DFT results

compound & system & method & remark & result \\
\hline
neutral Sn atom interacting with a neutral Ta atom in vacuum & most stable electronic state found within the spin-unrestricted approach & scalar-relativistic MP2 & unlike r2SCAN's & net number of unpaired spins (2.4 Å apart) 5 \\
neutral Kr atom interacting with a neutral Cd atom in vacuum & most stable electronic state found within the spin-unrestricted approach & scalar-relativistic ωB97M-V & unlike r2SCAN's & net number of unpaired spins (0.45 Å apart) 2; net number of unpaired spins (0.6 Å apart) 0.00; net number of unpaired spins (0.7 Å apart) 0.00 \\
neutral Sc atom interacting with a neutral Mo atom in vacuum & most stable electronic state found within the spin-unrestricted approach & scalar-relativistic r²SCAN & spin-contaminated, so the true ground state's may differ & net number of unpaired spins (2 Å apart) 3 \\
an isolated pair of neutral Mn and Xe atoms & lowest electronic state found, spin-unrestricted & scalar-relativistic LDA & unlike r2SCAN's & net number of unpaired spins (1.8 Å apart) 3 \\
neutral Ar atom interacting with a neutral Ca atom in vacuum & most stable electronic state found within the spin-unrestricted approach & scalar-relativistic r²SCAN & - & net number of unpaired spins (0.25 Å apart) 2; net number of unpaired spins (0.3 Å apart) 2; net number of unpaired spins (0.35 Å apart) 0.00; net number of unpaired spins (0.4 Å apart) 0.00; net number of unpaired spins (0.45 Å apart) 0.00; net number of unpaired spins (0.6 Å apart) 4 \\
neutral Sr atom interacting with a neutral Ru atom in vacuum & most stable electronic state found within the spin-unrestricted approach & scalar-relativistic r²SCAN & spin-contaminated, so the true ground state's may differ & net number of unpaired spins (0.45 Å apart) 0.00; net number of unpaired spins (0.5 Å apart) 0.00; net number of unpaired spins (0.6 Å apart) 0.00 \\
an isolated pair of neutral Ca and Zr atoms & lowest electronic state found, spin-unrestricted & scalar-relativistic MP2 & less sure, as one determinant describes the pair poorly; unlike r2SCAN's & net number of unpaired spins (2.2 Å apart) 0.00 \\
an isolated pair of neutral Mo and Ba atoms & lowest electronic state found, spin-unrestricted & scalar-relativistic r²SCAN & spin-contaminated, so the true ground state's may differ & net number of unpaired spins (1.5 Å apart) 0.00; net number of unpaired spins (1.6 Å apart) 0.00; net number of unpaired spins (1.8 Å apart) 0.00; net number of unpaired spins (2 Å apart) 0.00; net number of unpaired spins (2.4 Å apart) 4; net number of unpaired spins (2.6 Å apart) 4 \\
neutral Se atom interacting with a neutral Kr atom in vacuum & most stable electronic state found within the spin-unrestricted approach & scalar-relativistic r²SCAN & - & net number of unpaired spins (1.3 Å apart) 0.00; net number of unpaired spins (1.4 Å apart) 0.00; net number of unpaired spins (1.5 Å apart) 0.00; net number of unpaired spins (1.6 Å apart) 0.00; net number of unpaired spins (1.8 Å apart) 0.00; net number of unpaired spins (2 Å apart) 0.00 \\
an isolated pair of neutral La and Ir atoms & lowest electronic state found, spin-unrestricted & scalar-relativistic LDA & unlike r2SCAN's & net number of unpaired spins (0.5 Å apart) 0.00; net number of unpaired spins (0.6 Å apart) 2 \\
neutral Se atom interacting with a neutral Sn atom in vacuum & most stable electronic state found within the spin-unrestricted approach & scalar-relativistic r²SCAN & - & net number of unpaired spins (0.8 Å apart) 0.00; net number of unpaired spins (0.9 Å apart) 0.00; net number of unpaired spins (1 Å apart) 0.00; net number of unpaired spins (1.1 Å apart) 0.00; net number of unpaired spins (1.2 Å apart) 0.00; net number of unpaired spins (1.3 Å apart) 0.00 \\
an isolated pair of neutral Be and Co atoms & lowest electronic state found, spin-unrestricted & scalar-relativistic r²SCAN & - & net number of unpaired spins (1.4 Å apart) 1 \\
neutral Br atom interacting with a neutral Nb atom in vacuum & most stable electronic state found within the spin-unrestricted approach & scalar-relativistic Hartree-Fock & unlike r2SCAN's & net number of unpaired spins (1.1 Å apart) 2; net number of unpaired spins (1.2 Å apart) 6; net number of unpaired spins (1.3 Å apart) 4; net number of unpaired spins (1.4 Å apart) 2; net number of unpaired spins (1.5 Å apart) 2; net number of unpaired spins (1.6 Å apart) 4 \\
an isolated pair of neutral H and As atoms & lowest electronic state found, spin-unrestricted & scalar-relativistic r²SCAN & - & net number of unpaired spins (1.2 Å apart) 2; net number of unpaired spins (1.3 Å apart) 2 \\
neutral C atom interacting with a neutral Nb atom in vacuum & most stable electronic state found within the spin-unrestricted approach & scalar-relativistic Hartree-Fock & unlike r2SCAN's & net number of unpaired spins (1 Å apart) 3 \\
an isolated pair of neutral F and La atoms & lowest electronic state found, spin-unrestricted & scalar-relativistic r²SCAN & - & net number of unpaired spins (0.2 Å apart) 0.00; net number of unpaired spins (0.25 Å apart) 0.00; net number of unpaired spins (0.3 Å apart) 0.00; net number of unpaired spins (0.4 Å apart) 2; net number of unpaired spins (0.45 Å apart) 4; net number of unpaired spins (0.5 Å apart) 4 \\